Calculated properties

- amorphous Ga-Zn-O with Ga:Zn = 1:2, O atom (bonded to 1 Ga and 2 Zn; 2.91 Å from the defect) at interstitial H (charge -1; as H on metal; nearest metals Zn at 1.6 Å, Zn at 1.6 Å, Zn at 2.6 Å, Zn at 2.8 Å and Zn at 3.5 Å): DFT (r2SCAN) (remark: such values missed their lab check; a learned potential made the glass; usually not the lowest form at this charge; includes a lasting rearrangement of the glass) quadrupole coupling C_Q of ¹⁷O 3.12 MHz, field-gradient asymmetry η 0.28
- an isolated pair of neutral Mn and Zn atoms, lowest electronic state found, classical scattering by the repulsive part of the potential, by centre-of-mass energy: scalar-relativistic PBE0 (remark: not checked against measurements) momentum-transfer cross section (at 100 eV) 3.50 Å², momentum-transfer cross section (at 300 eV) 2.09 Å², momentum-transfer cross section (at 1000 eV) 1.08 Å², momentum-transfer cross section (at 3000 eV) 0.568 Å²
- the Σ77 (8-23)[11-2] symmetric tilt grain boundary in diamond-cubic Si: DFT (PBEsol) (remark: from thin grains and few k-points, so it can be tenths of an eV off) calculated band gap 0.92 eV
- amorphous indium gallium zinc oxide with an atomic ratio of In:Ga:Zn = 4:2:3, O atom (bonded to 4 In at 2.19 to 2.28 Å), undefected host, quenched structure no. 4: r²SCAN with semicore states (remark: such values missed their lab check; a learned potential made the glass) quadrupole coupling C_Q of ¹⁷O -2.39 MHz
- (0001) face of ruthenium with 25% of its hcp hollows filled by oxygen in a 2×2 superstructure, surface O atom (bonded to 3 Ru, and to Ru of the adsorbate; 0.2 Å above the adsorbate-free surface's top heavy atom) beside the adsorbed product of the step RuCp2 → Ru(C5H5)* + C5H5*, adsorbed at an areal density of 0.99/nm²: r²SCAN ΔSCF on r²SCAN+rVV10 geometries (remark: its lab check passed, but had no case like this; the product may have lower forms) core-level O 1s binding energy (from the Fermi level, calibrated to one measured line) 530.89 eV
- hexagonal CaZnSn [P6_3mc], crystal structure from r2SCAN: DFT (PBEsol) product ρλ of resistivity and mean free path (constant mean free path, along a) 57.9 ×10⁻¹⁶ Ω m², product ρλ of resistivity and mean free path (constant mean free path, along c) 114 ×10⁻¹⁶ Ω m², product ρλ of resistivity and mean free path (constant mean free path, from the conductivity's mean over directions) 69.2 ×10⁻¹⁶ Ω m²
- gaseous RuBr2(CO)3, name: dibromotricarbonylruthenium: ωB97M-V//ωB97X-D3(BJ) (remark: not checked against measurements) vertical ionization energy 9.27 eV, adiabatic ionization energy 8.83 eV, vertical electron affinity 2.39 eV, adiabatic electron affinity 2.84 eV, anion vertical detachment energy 3.21 eV
- dissociative (e,2e) ionization of gas-phase Al(CF3)3 to CF3⁺ and neutral Al(CF3)2: PBE0-D3(BJ)//ωB97X-D3(BJ) (remark: not checked against measurements) thermochemical threshold energy at 0 K 12.05 eV
- elementary step CCHCHCO* + * → CCCHCO* + H* on W(110): optB88-vdW//rev-vdW-DF2 (remark: the same calculation in rev-vdW-DF2 missed its lab check) activation barrier from the adsorbed reactant 1.26 eV
- monoclinic Ga2O3, tungsten atom occupying a gallium lattice site, 6-fold O-coordinated Ga site, mean distance 2.00 Å, total magnetic moment 1 μB for q = +2 and 2 μB for q = +1: DD-r²SCAN (remark: such values missed their lab check) vertical emission energy if radiative (electron capture at charge +2) 0.95 eV, vertical photoionization energy (electron release from charge +1) 3.11 eV
- CO on AlN(0001) with the top Al atoms 75% NH2- and 25% NH3-covered, associative (non-dissociative) adsorption at 1.00 nm⁻²: r²SCAN+rVV10 (remark: not checked against measurements; the slab has an unscreened polarization field) adsorption energy (negative if bound) -0.14 eV
- an adlayer of CN on Ni-terminated δ-Ni2Si(100) (axes b < a < c), 1.05 nm² cell: rev-vdW-DF2 (remark: not checked against measurements; the surface itself rearranges; at best metastable in rev-vdW-DF2; may be far too high, as forms that rebuild the surface were set aside) mean formation energy per adsorbate (11.5 per nm², against CH4(g), NH3(g) and H2(g)) 3.17 eV